{"formula": "TiNiAl", "sg": "Amm2", "xc": "LDA", "lattice constant a [Å]": 7.808, "lattice constant b [Å]": 4.927, "lattice constant c [Å]": 8.256, "density [g/cm³]": 5.585, "mean distance to the nearest neighbour [Å]": 2.449}